4H-SiC [P63mc], -3.6% biaxial strain in the (0001) plane
functional: PBEsol
calculated energy gap: 1.76 eV
observed: unstrained SiC (4H, P63mc): band gap 3.27 eV (indirect)

SnSi4 [Cm], +0.5% equibiaxial strain in (010)
functional: PBE
unit-cell edge length a: 13.42 angstrom
length of lattice vector b: 4.016 angstrom
c-axis lattice parameter: 9.903 angstrom
D_calc: 3.300 g/cc
average nearest-neighbor distance: 2.417 angstrom
shortest Sn–X distance (X in the first shell): 2.567 angstrom

TiNb3TaN5 [R3m], under 4 GPa
functional: PBEsol
density of states within about 0.2 eV of the Fermi energy: 0.434 states/eV per atom

cadmium tin nitride [P3m1]
functional: SevenNet-l3i5 (machine-learned potential)
lowest zone-center optical phonon frequency (negative if imaginary): 67.08 1/cm

indium(III) arsenide [P63mc], at the lattice parameters of InSb
functional: PBE+D3(BJ)
bulk modulus: 16 GPa
observed: unstrained InAs (zincblende, F-43m): bulk modulus 60 GPa

Hf3ZrS5Se3 [Cm]
functional: r2SCAN+D3(BJ)-ATM
conduction-band effective mass: 0.59 mₑ

CeIr5 [P6/mmm], at 5 GPa
functional: PBEsol
density of states within about 0.2 eV of the Fermi energy: 1.195 states/eV per atom

MoY2N2O2 [P-6m2], under 2.5 GPa
functional: PBE+U
density of states within about 0.2 eV of the Fermi energy: 0.232 states/eV per atom
highest spin magnetic moment among all atomic sites: 0.453 Bohr magnetons